DFT results

formula & symmetry & system & method & result \\
\hline
V$_3$C & Pnma & - & HSE06 hybrid DFT & calculated band gap 0.0 eV \\
Zr$_2$WTi$_2$C$_5$ & R3m & uniaxial [0001] strain of +2%, laterally clamped & revTPSS & mean density of states in a window of roughly ±0.2 eV centred on E$_F$ 0.239 states/eV per atom \\